Compound  Space group  Functional  Logarithmic volume derivative of the magnetic moment  Bulk modulus B [GPa]
LaTi<sub>2</sub>Sn  Cmcm  r²SCAN  2.44  72.1